Relaxed structures from a DFT study of CN adsorbed on Ni-terminated δ-Ni2Si(100) (axes b < a < c) precovered with 8.6 SiCl per nm²

They can include metastable forms and reference structures, such as a clean host or a free molecule. Learned potentials proposed many of the starting structures, and made any amorphous part.

A slab (CCl9NNi48Si33), relaxed in rev-vdW-DF2 with the first 32 atoms held:
92
Lattice="10.2355 0 0 -0.551 10.2207 0 0 0 25" pbc="T T F"
Ni 0.311 1.679 6
Ni 7.85 4.234 6
Ni 5.154 6.789 6
Ni 2.457 9.344 6
Ni 4.737 0.949 6.646
Ni 2.041 3.504 6.646
Ni 9.58 6.059 6.646
Ni 6.883 8.614 6.646
Si 9.008 0.055 6.872
Si 6.311 2.61 6.872
Si 3.615 5.165 6.872
Si 0.918 7.72 6.872
Si 2.542 1.332 7.232
Si -0.155 3.887 7.232
Si 7.384 6.443 7.232
Si 4.687 8.998 7.232
Ni 8.507 2.226 7.459
Ni 5.81 4.782 7.459
Ni 3.114 7.337 7.459
Ni 0.417 9.892 7.459
Ni 6.777 0.401 8.104
Ni 4.081 2.956 8.104
Ni 1.384 5.511 8.104
Ni 8.923 8.067 8.104
Ni 0.762 2.154 8.508
Ni 8.3 4.709 8.508
Ni 5.604 7.264 8.508
Ni 2.907 9.819 8.508
Ni 9.268 0.329 9.154
Ni 6.571 2.884 9.154
Ni 3.874 5.439 9.154
Ni 1.178 7.994 9.154
Si 4.988 1.216 9.343
Si 9.831 6.324 9.35
Si 2.298 3.773 9.408
Si 7.139 8.882 9.37
Si 8.762 2.541 9.705
Si 6.094 5.052 9.708
Si 3.367 7.631 9.708
Si 0.715 10.162 9.699
Ni 2.822 1.615 10.001
Ni 0.116 4.182 9.996
Ni 7.649 6.721 9.97
Ni 4.95 9.277 9.959
Ni 7.274 0.871 10.595
Ni 9.366 8.582 10.617
Ni 4.514 3.482 10.66
Ni 1.887 5.971 10.668
Ni 0.275 1.632 10.883
Ni 5.094 6.723 10.941
Ni 7.946 4.354 11.065
Ni 2.557 9.444 11.064
Ni 4.86 1.069 11.721
Si 6.445 2.738 11.666
Ni 1.941 3.394 11.73
Ni 9.7 6.195 11.729
Si 1.042 7.86 11.682
Ni 6.795 8.518 11.676
Si 8.976 0.018 11.893
Si 3.585 5.125 11.983
Si 4.627 9.084 12.239
Si 2.686 1.287 12.302
Si -0.201 4.036 12.296
Si 7.486 6.394 12.263
Ni 8.585 2.263 12.498
Ni 0.445 9.966 12.527
Ni 5.822 4.834 12.56
Ni 3.175 7.346 12.566
Ni 6.848 0.369 13.096
Ni 8.92 8.123 13.15
Si 0.432 1.812 13.193
Ni 3.951 3.119 13.279
Ni 1.577 5.376 13.285
Si 5.288 6.917 13.346
Si 5.024 1.319 14.086
Si -0.275 6.345 14.099
C 7.287 9.537 14.194
Si 7.489 2.131 14.452
Si 5.796 3.762 14.533
Si 0.457 8.873 14.48
Si 2.132 7.224 14.554
Si 2.463 3.922 14.748
N 8.009 8.83 14.825
Cl 0.878 2.334 15.264
Cl 5.613 7.282 15.341
Cl 4.218 0.322 15.71
Cl 9.016 5.471 15.719
Cl 8.09 1.651 16.372
Cl 0.175 9.531 16.417
Cl 5.803 4.278 16.532
Cl 2.647 7.209 16.551
Cl 2.666 4.074 16.817

A slab (CCl9NNi48Si33), relaxed in rev-vdW-DF2 with the first 32 atoms held:
92
Lattice="10.2355 0 0 -0.551 10.2207 0 0 0 25" pbc="T T F"
Ni 0.311 1.679 6
Ni 7.85 4.234 6
Ni 5.154 6.789 6
Ni 2.457 9.344 6
Ni 4.737 0.949 6.646
Ni 2.041 3.504 6.646
Ni 9.58 6.059 6.646
Ni 6.883 8.614 6.646
Si 9.008 0.055 6.872
Si 6.311 2.61 6.872
Si 3.615 5.165 6.872
Si 0.918 7.72 6.872
Si 2.542 1.332 7.232
Si -0.155 3.887 7.232
Si 7.384 6.443 7.232
Si 4.687 8.998 7.232
Ni 8.507 2.226 7.459
Ni 5.81 4.782 7.459
Ni 3.114 7.337 7.459
Ni 0.417 9.892 7.459
Ni 6.777 0.401 8.104
Ni 4.081 2.956 8.104
Ni 1.384 5.511 8.104
Ni 8.923 8.067 8.104
Ni 0.762 2.154 8.508
Ni 8.3 4.709 8.508
Ni 5.604 7.264 8.508
Ni 2.907 9.819 8.508
Ni 9.268 0.329 9.154
Ni 6.571 2.884 9.154
Ni 3.874 5.439 9.154
Ni 1.178 7.994 9.154
Si 2.287 3.765 9.24
Si 4.997 1.216 9.324
Si 9.832 6.334 9.345
Si 7.137 8.878 9.374
Si 8.772 2.507 9.702
Si 6.095 5.051 9.707
Si 3.367 7.63 9.707
Si 0.679 10.171 9.699
Ni 2.809 1.592 9.93
Ni 0.09 4.169 9.938
Ni 7.648 6.709 9.981
Ni 4.94 9.274 9.961
Ni 7.284 0.854 10.601
Ni 4.553 3.442 10.594
Ni 1.843 6.011 10.606
Ni 9.35 8.589 10.626
Ni 0.263 1.625 11.046
Ni 5.107 6.733 10.974
Ni 7.879 4.231 11.095
Ni 2.44 9.368 11.088
Ni 2.002 3.462 11.454
Ni 4.731 0.998 11.643
Ni 9.635 6.056 11.675
Ni 6.808 8.53 11.679
Si 6.406 2.619 11.766
Si 0.923 7.814 11.791
Si 8.981 0.02 11.945
Si 3.568 5.108 11.883
Si 2.487 1.291 12.208
Si -0.197 3.823 12.22
Si 4.573 9.026 12.219
Si 7.432 6.34 12.253
Ni 5.769 4.762 12.569
Ni 3.112 7.284 12.563
Ni 8.605 2.159 12.771
Ni 0.361 9.993 12.778
Ni 6.719 0.375 13.062
Ni 3.829 3.033 13.07
Ni 1.483 5.245 13.082
Ni 8.955 8.011 13.128
Si 5.161 6.78 13.403
Si 4.826 1.259 14.009
Si 0.257 1.629 14.037
Si -0.312 6.176 14.049
C 7.181 9.491 14.088
Si 1.924 3.355 14.246
Si 5.531 3.679 14.527
Si 2.088 6.942 14.537
Si 7.217 2.042 14.621
Si 0.45 8.631 14.624
N 7.963 8.812 14.677
Cl 5.615 7.298 15.33
Cl 3.893 0.189 15.518
Cl 8.931 5.233 15.599
Cl 10.11 1.348 16.053
Cl 2.154 3.493 16.299
Cl 5.307 4.28 16.48
Cl 2.705 6.655 16.472
Cl 7.096 1.333 16.578
Cl 0.03 8.638 16.654

A slab (CCl9NNi48Si33), relaxed in rev-vdW-DF2 with the first 32 atoms held:
92
Lattice="10.2355 0 0 -0.551 10.2207 0 0 0 25" pbc="T T F"
Ni 0.311 1.679 6
Ni 7.85 4.234 6
Ni 5.154 6.789 6
Ni 2.457 9.344 6
Ni 4.737 0.949 6.646
Ni 2.041 3.504 6.646
Ni 9.58 6.059 6.646
Ni 6.883 8.614 6.646
Si 9.008 0.055 6.872
Si 6.311 2.61 6.872
Si 3.615 5.165 6.872
Si 0.918 7.72 6.872
Si 2.542 1.332 7.232
Si -0.155 3.887 7.232
Si 7.384 6.443 7.232
Si 4.687 8.998 7.232
Ni 8.507 2.226 7.459
Ni 5.81 4.782 7.459
Ni 3.114 7.337 7.459
Ni 0.417 9.892 7.459
Ni 6.777 0.401 8.104
Ni 4.081 2.956 8.104
Ni 1.384 5.511 8.104
Ni 8.923 8.067 8.104
Ni 0.762 2.154 8.508
Ni 8.3 4.709 8.508
Ni 5.604 7.264 8.508
Ni 2.907 9.819 8.508
Ni 9.268 0.329 9.154
Ni 6.571 2.884 9.154
Ni 3.874 5.439 9.154
Ni 1.178 7.994 9.154
Si 2.295 3.763 9.315
Si 9.829 6.33 9.305
Si 4.992 1.209 9.406
Si 7.141 8.876 9.377
Si 8.783 2.5 9.698
Si 6.065 5.076 9.714
Si 3.422 7.61 9.697
Si 0.666 10.202 9.694
Ni 2.799 1.612 9.992
Ni 0.119 4.167 9.954
Ni 7.652 6.711 10.01
Ni 4.967 9.272 10.007
Ni 4.564 3.393 10.611
Ni 1.83 6.041 10.596
Ni 9.415 8.568 10.608
Ni 7.216 0.929 10.651
Ni 2.395 9.282 10.893
Ni 7.841 4.226 10.972
Ni 0.352 1.766 11.075
Ni 5.268 6.875 11.091
Ni 9.617 6.058 11.588
Si 9.093 0.179 11.731
Ni 4.59 0.781 11.745
Ni 2.163 3.586 11.66
Si 3.705 5.289 11.655
Ni 6.972 8.688 11.755
Si 6.183 2.49 11.943
Si 0.913 7.729 11.909
Si -0.055 3.849 12.233
Si 2.45 1.442 12.293
Si 7.445 6.502 12.316
Si 4.808 8.915 12.308
Ni 5.737 4.724 12.453
Ni 8.469 2.38 12.577
Ni 3.106 7.377 12.565
Ni 0.473 9.917 12.572
C 7.693 4.035 12.924
Ni 1.322 5.51 13.095
Ni 9.008 8.068 13.116
Si 2.586 9.464 13.218
Ni 6.697 0.546 13.255
Ni 4.191 2.8 13.257
N 7.423 5.101 13.586
Si 2.307 3.736 14.07
Si 7.189 8.983 14.117
Si 9.889 6.385 14.18
Si 8.552 1.268 14.51
Si 4.663 4.673 14.467
Si 2.931 6.26 14.513
Si 9.619 9.768 14.534
Si 5.174 1.378 14.7
Cl 3.076 9.941 15.286
Cl 1.443 2.809 15.7
Cl 6.316 8.035 15.732
Cl 9.339 5.736 16.046
Cl 5.659 4.755 16.264
Cl 8.451 2.129 16.381
Cl 2.558 6.822 16.473
Cl -0.028 9.36 16.482
Cl 5.337 1.614 16.774

A slab (CCl9NNi48Si33), relaxed in rev-vdW-DF2 with the first 32 atoms held:
92
Lattice="10.2355 0 0 -0.551 10.2207 0 0 0 25" pbc="T T F"
Ni 0.311 1.679 6
Ni 7.85 4.234 6
Ni 5.154 6.789 6
Ni 2.457 9.344 6
Ni 4.737 0.949 6.646
Ni 2.041 3.504 6.646
Ni 9.58 6.059 6.646
Ni 6.883 8.614 6.646
Si 9.008 0.055 6.872
Si 6.311 2.61 6.872
Si 3.615 5.165 6.872
Si 0.918 7.72 6.872
Si 2.542 1.332 7.232
Si -0.155 3.887 7.232
Si 7.384 6.443 7.232
Si 4.687 8.998 7.232
Ni 8.507 2.226 7.459
Ni 5.81 4.782 7.459
Ni 3.114 7.337 7.459
Ni 0.417 9.892 7.459
Ni 6.777 0.401 8.104
Ni 4.081 2.956 8.104
Ni 1.384 5.511 8.104
Ni 8.923 8.067 8.104
Ni 0.762 2.154 8.508
Ni 8.3 4.709 8.508
Ni 5.604 7.264 8.508
Ni 2.907 9.819 8.508
Ni 9.268 0.329 9.154
Ni 6.571 2.884 9.154
Ni 3.874 5.439 9.154
Ni 1.178 7.994 9.154
Si 4.985 1.213 9.28
Si 2.292 3.753 9.347
Si 9.814 6.323 9.334
Si 7.137 8.878 9.292
Si 6.067 5.072 9.725
Si 3.377 7.613 9.684
Si 0.69 10.175 9.706
Si 8.768 2.49 9.755
Ni 0.098 4.151 9.909
Ni 4.942 9.257 9.922
Ni 2.803 1.599 9.976
Ni 7.633 6.72 9.965
Ni 1.803 5.968 10.54
Ni 7.22 0.857 10.589
Ni 4.538 3.42 10.609
Ni 9.363 8.563 10.601
Ni 7.864 4.29 11.041
Ni 2.493 9.331 11.046
Ni 0.393 1.682 11.072
Ni 5.136 6.863 11.108
Ni 4.797 0.945 11.529
Ni 6.907 8.684 11.565
Ni 2.079 3.489 11.718
Si 3.598 5.199 11.657
Ni 9.525 6.099 11.681
Si 0.933 7.72 11.662
Si 9.066 0.093 11.843
Si 6.347 2.644 11.835
Si -0.181 3.864 12.163
Si 7.333 6.466 12.248
Si 4.756 9.073 12.213
Si 2.58 1.34 12.273
Ni 8.506 2.217 12.332
Ni 5.795 4.763 12.478
Ni 0.423 9.876 12.558
Ni 3.163 7.418 12.678
Ni 1.341 5.482 12.999
Ni 6.795 0.433 13.212
Ni 4.31 2.704 13.181
Ni 8.714 8.211 13.188
Si 2.308 9.274 13.531
Si 4.921 6.48 13.593
Si 9.738 6.354 14.021
Si 2.396 3.817 14.075
C 7.958 1.656 14.155
Si 1.867 6.982 14.547
Si 7.205 9.142 14.545
Si 5.314 1.343 14.623
Si 4.642 4.396 14.597
Si 0.143 8.752 14.584
N 8.495 2.226 15.044
Cl 5.77 7.534 15.3
Cl 3.213 10.032 15.366
Cl 1.45 2.787 15.598
Cl 8.896 5.425 15.65
Cl 5.301 4.594 16.543
Cl 2.479 6.676 16.491
Cl 0.278 9.444 16.521
Cl 5.752 1.569 16.641
Cl 7.461 9.568 16.565

A slab (Cl9Ni48Si33), relaxed in rev-vdW-DF2 with the first 32 atoms held:
90
Lattice="10.2355 0 0 -0.551 10.2207 0 0 0 25" pbc="T T F"
Ni 0.311 1.679 6
Ni 7.85 4.234 6
Ni 5.154 6.789 6
Ni 2.457 9.344 6
Ni 4.737 0.949 6.646
Ni 2.041 3.504 6.646
Ni 9.58 6.059 6.646
Ni 6.883 8.614 6.646
Si 9.008 0.055 6.872
Si 6.311 2.61 6.872
Si 3.615 5.165 6.872
Si 0.918 7.72 6.872
Si 2.542 1.332 7.232
Si -0.155 3.887 7.232
Si 7.384 6.443 7.232
Si 4.687 8.998 7.232
Ni 8.507 2.226 7.459
Ni 5.81 4.782 7.459
Ni 3.114 7.337 7.459
Ni 0.417 9.892 7.459
Ni 6.777 0.401 8.104
Ni 4.081 2.956 8.104
Ni 1.384 5.511 8.104
Ni 8.923 8.067 8.104
Ni 0.762 2.154 8.508
Ni 8.3 4.709 8.508
Ni 5.604 7.264 8.508
Ni 2.907 9.819 8.508
Ni 9.268 0.329 9.154
Ni 6.571 2.884 9.154
Ni 3.874 5.439 9.154
Ni 1.178 7.994 9.154
Si 4.996 1.22 9.33
Si 2.294 3.772 9.263
Si 9.836 6.332 9.33
Si 7.137 8.883 9.409
Si 8.778 2.494 9.7
Si 6.099 5.046 9.715
Si 3.362 7.639 9.715
Si 0.669 10.178 9.701
Ni 2.789 1.6 9.936
Ni 0.099 4.149 9.936
Ni 7.65 6.71 9.992
Ni 4.94 9.278 9.993
Ni 7.325 0.832 10.598
Ni 4.546 3.47 10.61
Ni 1.872 6.004 10.61
Ni 9.323 8.638 10.598
Ni 5.085 6.717 10.952
Ni 0.208 1.57 11.097
Ni 7.864 4.178 11.101
Ni 2.4 9.356 11.102
Ni 2.002 3.462 11.489
Ni 4.635 1.021 11.608
Ni 9.658 5.961 11.609
Ni 6.752 8.477 11.744
Si 6.382 2.592 11.802
Si 0.896 7.79 11.8
Si 3.569 5.117 11.978
Si 2.42 1.284 12.233
Si -0.196 3.763 12.233
Si 8.316 10.128 12.2
Si 7.478 6.3 12.259
Si 4.539 9.085 12.261
Ni 5.774 4.802 12.594
Ni 3.136 7.301 12.593
Ni 8.637 2.088 12.899
Ni 0.27 10.015 12.898
Ni 6.667 0.448 12.959
Ni 8.975 7.959 12.959
Ni 3.87 3.009 13.083
Ni 1.449 5.305 13.083
Si 5.331 6.977 13.359
Si 4.827 1.218 14.035
Si 9.846 6.165 14.036
Si 0.295 1.662 14.185
Si 1.96 3.421 14.256
Si 5.622 3.668 14.531
Si 2.013 7.092 14.531
Si 7.193 1.903 14.664
Si 0.165 8.564 14.665
Cl 5.932 7.61 15.246
Cl 3.836 0.203 15.544
Cl 8.88 5.117 15.538
Cl 0.042 1.394 16.228
Cl 2.219 3.696 16.294
Cl 5.404 4.418 16.434
Cl 2.774 6.914 16.434
Cl 7.16 1.164 16.603
Cl 9.658 8.49 16.602
